Calculated properties

Calculations on a gallium antisite on the phosphorus site (Ga_P) in zinc-blende gallium monophosphide in F-43m (total magnetization (μB): 3 for q = +1, 2 for q = 0) with r2SCAN (remark: the spin is unsure) yield a configuration coordinate displacement ΔQ for the +1/0 transition of 2.15 amu^½ Å and a maximum ionic displacement between the +1 and 0 charge states of 0.09 Å.
With RPBE//rev-vdW-DF2, we obtain for SiH3SiH2* on Ni/Si-terminated NiSi(111) precovered with 7.8 Ni*/nm² (surface cell area 1.16 nm²) (remark: the same calculation in rev-vdW-DF2 missed its lab check on clean surfaces; an adsorbate has partly split; an adsorbed state may be short-lived) an E_form using SiH4 gas and H2 gas as references of -1.79 eV and a change in E_ads with respect to the pristine surface (positive = less strongly bound) of -1.41 eV.
With r2SCAN, we obtain for the 14 O atoms (those within 4 Å of the defect) at an O vacancy holding one H (charge -1; as H on metal; the missing O was bonded to 1 In, 1 Ga and 1 Zn; nearest metals Ga at 1.5 Å, Zn at 1.9 Å, In at 2.0 Å, Zn at 3.4 Å and Zn at 3.7 Å) in a-InGaZnO (In:Ga:Zn = 2:1:2) (remark: not checked against measurements; a learned potential made the glass; it may ionize in a larger cell; metals trap two of the electrons, and in HSE06 such forms are almost never as stable as charge +1; without the cell's charged background, about 0.2 eV higher per unit of positive charge) a site-averaged initial-state O 1s CLBE shift relative to the same sites without the defect of -0.02 eV.
With PBEsol ΔSCF on r²SCAN geometries, we obtain for Al on In's site next to Zn on In's site in bixbyite In2O3 in Ia-3 (charge -1, on the In site with 6 O at 2.18 Å and the In site with 6 O at 2.13 to 2.23 Å, atom: Zn with 6 O at 2.06 to 2.35 Å, part of the defect) (remark: such values missed their lab check, which had only other elements) a Zn 2p core-level shift with respect to Zn_In in the -1 charge state of 0.13 eV.
With HSE06 ΔSCF on r²SCAN geometries, we obtain for a complex of hafnium replacing gallium and indium replacing gallium (Hf_Ga–In_Ga) in beta-gallium sesquioxide (charge +1, on the Ga site with 6 O at 1.94 to 2.07 Å, atom: Hf with 6 O at 2.01 to 2.15 Å, part of the defect) (remark: such values missed their lab check, which had only other elements; the frozen core may make Hf's shifts 10 to 20% too large) a Hf 4f core-level shift with respect to Hf_Ga in the +1 charge state of 0.00 eV.
Calculations on F on O's site in amorphous InGaZnO4 of low density (5.53 g/cm³) (at an O site originally bonded to Ga at 1.90 Å, Zn at 2.02 Å, In at 2.11 Å, Zn at 2.12 Å, Fermi level at the conduction band minimum, against ½F2 and ½O2) with HSE06 (relaxed in HSE06) (remark: a learned potential made the glass; not checked against measurements; one site in one model; it settled at another place or with other bonds) yield a ΔE_f (charge +1) of -1.02 eV.
With HISS, we obtain for fluorine interstitial close to the amorphous Al2O3/amorphous InGaZnO4 interface (0.2 Å inside a-Al2O3 from interface 1, Al coordination number 2 (q = +1) and 3 (q = -1)) (remark: one site in one model; shallow levels aren't counted; includes a wider rearrangement of the stack; the defect moves or rebonds away from this site) a stable defect charge at E_F − E_V = 0, with E_V that of a-InGaZnO4 of 1 e and a q at E_F = E_CBM of amorphous InGaZnO4 of -1 e.
With PBEsol on HSE06 geometries, we obtain for bismuth replacing hafnium (Bi_Hf) in hafnon (hafnium(IV) silicate) (charge 0, spin 1/2, about D2d symmetry, nucleus: Hf with 8 O at 2.09 to 2.26 Å, 6.6 Å from the atom with the most spin, mean of 4 alike) an atomic spin population (Voronoi partitioning) of 0.001 electrons.
Calculations on the reaction Cr* + F* + Hhfac(g) → Cr(hfac)* + HF(g) at a top Cr atom (originally bonded to 5 F) on CrF3(01-12) at its fivefold site (1.27 nm² cell) with r²SCAN+rVV10 (remark: not checked against measurements) yield a ligand-uptake reaction energy of -1.61 eV.
With a mean-field microkinetic model on optB88-vdW//rev-vdW-DF2 (worse than guessing on published processes), we obtain for three-reactant thermal ALD of rhodium on the Rh(100) facet, with a Rh(CH2CHCH2)3 dose, then an O2 dose, then a H2 dose (doses: 10 Pa for 2 s then 100 Pa for 10 s then 100 Pa for 10 s, with 5 s purges) (remark: this model missed its lab check; the precursor already loosens a ligand as it lands; the model has no sink for the precursor's carbon, so any that stays limits growth; no sign that the precursor is stable; saturation is unsure, as dense layers rebuild the surface) an ALD window upper limit (scan range 50–400 °C) of 400 °C.
Calculations on the reaction Sn-O + CH3OH → Sn-OCH3 + H-O of one molecule with one Sn-O bond in a-SnO2 (reacting bond 2.09 Å, picked for a low product, attacked Sn CN(O) = 6, leaving O CN(Sn) = 3, angles to the bond 106°/124°, in the product) with r²SCAN+rVV10 (remark: a learned potential made the glass; other bonds change too) yield an attacked-Sn Bader charge of 2.55 e, a net atomic charge of the leaving O from Bader analysis of -1.31 e, an AIM charge on the oxygen atom from the reactant molecule of -1.17 e and a partial charge (Bader) on the transferred H of 0.66 e.
Calculations on SiH3 on Ru/Si-terminated CsCl-type RuSi(110) precovered with 14.4 Si atoms per square nanometre (surface cell area 0.97 nm²) with RPBE//rev-vdW-DF2 (remark: the same calculation in rev-vdW-DF2 missed its lab check on clean surfaces; the surface itself rearranges) yield an E_form using SiH4 gas and H2 gas as references of -0.21 eV and a change in E_ads with respect to the pristine surface (positive = less strongly bound) of 0.61 eV.